First-principles data

compound & space group & theory & result \\
\hline
TaNi$_{4}$Al$_{5}$ & #123 & r2SCAN & lattice parameter a 2.866 Å; c 15.41 Å; density 7.224 g cm⁻³; mean nearest-neighbour distance 2.511 Å \\
MoB & #141 & PBEsol & D(E) averaged from about 0.2 eV below to about 0.2 eV above E$_{F}$ 0.326 states/eV per atom \\